crystal  symmetry  theory  result
TaIr2  #227  r²SCAN  electronic density of states near the Fermi level (within about 0.2 eV) 1.181 states/eV per atom; Voigt–Reuss–Hill shear modulus 133.4 GPa; VRH Young's modulus 351.5 GPa; C11 454.9 GPa; C12 252.9 GPa; C44 160.8 GPa
ZrTi4Co  #123  LDA (VWN)  electronic density of states near the Fermi level (within about 0.2 eV) 1.129 states/eV per atom; maximum atom-resolved spin moment 0.000 μ_B